Simulation summary

## rhombohedral InAg$_2$LiCl$_6$ in R3
HSE06 results
theoretical energy band gap: 3.59 eV

## tetragonal Zr$_2$HfMgC in P4/mmm
r2SCAN results
theoretical energy band gap: 0.00 eV

## Ba3Sc2AmO9 in P-3m1
HSE06 results
theoretical energy band gap: 1.70 eV

## Ca2CeCl8 in C2/m
r2SCAN+rVV10 results
theoretical energy band gap: 1.01 eV

## ReTe2 in P-1
GW (G₀W₀@r2SCAN) results
theoretical energy band gap: 0.98 eV

## tetragonal barium zinc fluoride (BaZnF$_4$) in I4/mcm
HSE06 results
theoretical energy band gap: 6.78 eV

## LiMnGe2O6 in C2/c
HSE06 results
theoretical energy band gap: 3.32 eV

## monoclinic HgAg$_2$ICl$_3$ in Cm
HSE06 results
theoretical energy band gap: 2.15 eV